Calculations on an O atom (bonded to 4 Zn; 3.10 Å from the defect) at an O vacancy holding one H (charge -1; as H on metal; the missing O was bonded to 1 Ga and 3 Zn; nearest metals Ga at 1.8 Å, Zn at 2.6 Å, Zn at 2.6 Å, Zn at 2.7 Å and Ga at 2.8 Å) in amorphous Ga-Zn oxide (Ga:Zn = 1:1) with DFT-r2SCAN (remark: such values missed their lab check; a learned potential made the glass; metals trap two of the electrons; includes a lasting rearrangement of the glass; the sign means little, as η is near 1) yield a ¹⁷O C_Q of -1.94 MHz and an EFG asymmetry parameter η of 0.90.
With HSE06 on r2SCAN geometries, we obtain for an O atom (bonded to 4 In; 2.86 Å from the defect) at an O vacancy holding two H (charge +2; as one H on metal and a hydroxyl; the missing O was bonded to 2 In and 1 Zn; nearest metals Zn at 1.9 Å, In at 2.3 Å, In at 2.5 Å, Zn at 2.7 Å and In at 3.4 Å) in a-InZnO (In:Zn = 5:1) (remark: such values missed their lab check; a learned potential made the glass) a ¹⁷O C_Q of 4.04 MHz.
With LAK on r2SCAN geometries, we obtain for an O atom (bonded to 3 Ga; 2.77 Å from the defect) at an O vacancy (charge +2; the missing O was bonded to 3 Ga; nearest metals Ga at 2.2 Å, Ga at 2.4 Å, Ga at 2.5 Å, Ga at 2.5 Å and Ga at 2.8 Å) in a-GaZnO (Ga:Zn = 5:1) (remark: such values missed their lab check; a learned potential made the glass; includes a lasting rearrangement of the glass) a ¹⁷O C_Q of 5.20 MHz.
Calculations on an O atom (bonded to 4 In; 2.77 Å from the defect) at interstitial H (charge -1; as H on metal; nearest metals In at 1.7 Å, In at 2.2 Å, In at 2.6 Å, In at 2.8 Å and In at 2.9 Å) in amorphous In2O3 with DFT-r2SCAN (remark: such values missed their lab check; a learned potential made the glass; usually not the lowest form at this charge) yield a ¹⁷O C_Q of -1.75 MHz and an EFG asymmetry parameter η of 0.21.
Calculations on an O atom (bonded to 2 In and 1 Ga at 1.92 to 2.14 Å) in amorphous phase of In-Ga-Zn-O with 3:2:1 cation stoichiometry (defect-free, melt-quenched sample 4) with DFT-r2SCAN (remark: such values missed their lab check; a learned potential made the glass) yield a ¹⁷O C_Q of 4.31 MHz and an EFG asymmetry parameter η of 0.79.
Calculations on an O atom (bonded to 3 In and 1 Ga; 2.78 Å from the defect) at an O vacancy holding two H (charge 0; as two H on metals; the missing O was bonded to 1 In and 2 Ga; nearest metals Ga at 1.9 Å, Ga at 2.0 Å, In at 2.5 Å, In at 3.1 Å and In at 3.3 Å) in a-InGaO (In:Ga = 2:1) with DFT-r2SCAN (remark: such values missed their lab check; a learned potential made the glass) yield a ¹⁷O C_Q of 2.66 MHz and an EFG asymmetry parameter η of 0.63.
With LAK on r2SCAN geometries, we obtain for an O atom (bonded to 1 Ga and 3 Zn; 3.34 Å from the defect) at interstitial H (charge -1; as a hydroxyl; nearest metals Zn at 2.5 Å, Zn at 2.5 Å, Zn at 2.8 Å, Zn at 2.9 Å and Ga at 3.0 Å) in a-GaZnO (Ga:Zn = 1:5) (remark: such values missed their lab check; a learned potential made the glass; metals trap two of the electrons, and in HSE06 such forms are almost never as stable as charge +1; includes a lasting rearrangement of the glass) a ¹⁷O C_Q of 3.32 MHz.
With DFT-r2SCAN, we obtain for an O atom (bonded to 3 Ga at 1.85 to 1.94 Å) in a-InGaO (In:Ga = 1:2) (defect-free, melt-quenched sample 3) (remark: such values missed their lab check; a learned potential made the glass) a ¹⁷O C_Q of 6.59 MHz and an EFG asymmetry parameter η of 0.36.
With LAK on r2SCAN geometries, we obtain for an O atom (bonded to 2 In and 1 Ga; 2.60 Å from the defect) at an O vacancy (charge +2; the missing O was bonded to 2 In and 2 Ga; nearest metals Ga at 2.2 Å, Ga at 2.3 Å, In at 2.3 Å, In at 2.4 Å and Ga at 3.6 Å) in a-InGaO (In:Ga = 3:1) (remark: such values missed their lab check; a learned potential made the glass) a ¹⁷O C_Q of 4.28 MHz.
Calculations on an O atom (bonded to 2 Ga and 1 Zn; 3.23 Å from the defect) at an O vacancy holding two H (charge 0; as two H on metals; the missing O was bonded to 1 Ga and 3 Zn; nearest metals Ga at 1.8 Å, Zn at 2.1 Å, Zn at 2.2 Å, Zn at 3.1 Å and Zn at 3.2 Å) in amorphous Ga-Zn oxide (Ga:Zn = 1:2) with LAK on r2SCAN geometries (remark: such values missed their lab check; a learned potential made the glass; includes a lasting rearrangement of the glass) yield a ¹⁷O C_Q of 4.87 MHz.
With DFT-r2SCAN, we obtain for an O atom (bonded to 1 In and 2 Ga; 2.67 Å from the defect) at an O vacancy holding one H (charge +1; as H on metal; the missing O was bonded to 1 In and 2 Ga; nearest metals Ga at 2.0 Å, In at 2.1 Å, Ga at 2.2 Å, Ga at 3.1 Å and In at 3.6 Å) in amorphous phase of In-Ga-Zn-O with 1:4:1 cation stoichiometry (remark: such values missed their lab check; a learned potential made the glass) a ¹⁷O C_Q of 4.90 MHz and an EFG asymmetry parameter η of 0.53.
With HSE06 on r2SCAN geometries, we obtain for an O atom (bonded to 1 In and 2 Ga; 2.71 Å from the defect) at interstitial H (charge +1; as a hydroxyl; nearest metals Ga at 2.4 Å, Ga at 2.6 Å, In at 2.7 Å, Ga at 2.8 Å and Ga at 3.0 Å) in amorphous phase of In-Ga-Zn-O with 2:3:1 cation stoichiometry (remark: such values missed their lab check; a learned potential made the glass) a ¹⁷O C_Q of 4.15 MHz.